{"compound": "clean Ir(111)", "system": "surface Ir atom (bonded to 9 Ir, and to Nb of the adsorbate; level with the adsorbate-free surface's top heavy atom) beside intact adsorbed NbCl5, θ = 0.98 nm⁻²", "method": "RPBE ΔSCF on r2SCAN+rVV10 geometries", "remark": "its lab check passed, but had no case like this", "Ir 4f7/2 binding energy (referenced to the Fermi level, calibrated to one measured line) [eV]": 60.52, "Ir 4f7/2 core-level shift with respect to the substrate line [eV]": -0.29}